With HSE06, we obtain for the Ga vacancy (V_Ga) near the Al$_2$O$_3$/Ga-terminated GaAs(001) interface (9.0 Å into the GaAs from interface 2, the lower cation-terminated (001) face of GaAs against Al2O3, at a site bonded to 4 As) (remark: one site in one model; the defect moves or rebonds away from this site; not converged with the cell's size; this method missed its lab check) a +1/-2 CTL relative to the GaAs VBM of 0.46 eV, an E$_{CBM}$(GaAs) − ε(+1/-2) of 0.78 eV, an ε(+1/-2) − E$_{VBM}$, a-Al$_2$O$_3$ of 3.27 eV and a trap level (+1/-2) below E$_C$ of a-Al$_2$O$_3$ of 2.17 eV.